PET-MAD (a learned potential) gives the Σ17(530) Mo GB with C_i at site 1 a segregation energy per defect of -1.69 eV, a boundary energy of 0.846 J/m² and an excess volume of 0.228 Å.
PET-MAD (a learned potential) predicts that the ruthenium (21-30) grain boundary in its second configuration with one tight site vacant per 2-fold cell has a segregation energy per defect of -0.144 eV, a boundary energy of 2.16 J/m² and an excess volume of 0.365 Å.
PET-MAD (a learned potential) gives a (11-21) ruthenium grain boundary (form 2) containing an interstitial sulfur impurity at position 1 a segregation energy per defect of -2.72 eV, a boundary energy of 0.398 J/m² and an excess volume of 0.229 Å.
PET-MAD (a learned potential) gives a Σ27(115) grain boundary in Cu with C at interstitial site 1 in a 4-fold supercell a segregation energy per defect of -0.746 eV, a boundary energy of 0.599 J/m² and an excess volume of 0.217 Å.
PET-MAD (a learned potential) predicts that the C-decorated Ru (20-21) grain boundary (interstitial site 3 + tight substitutional site) has a segregation energy per defect of -0.0756 eV, a boundary energy of 0.723 J/m² and an excess volume of 0.799 Å.
PET-MAD (a learned potential) gives a Σ3(111) grain boundary in Ir with N in hole 1 a segregation energy per defect of -0.87 eV, a boundary energy of -2.11 J/m² and an excess volume of 1.09 Å.
r²SCAN (on a learned potential's structure, mesh ang: 32) gives a Σ3(111) grain boundary in Cu with C in hole 1 and its roomy atom taken out and S for its tight atom, in a 4-fold cell a segregation energy per defect of -0.318 eV and a boundary energy of 0.177 J/m².
PET-MAD (a learned potential) gives the Cu Σ5(310) GB with three O interstitials (sites 1, 2 and 3) a segregation energy per defect of -1.08 eV, a boundary energy of -1.62 J/m² and an excess volume of 1.51 Å.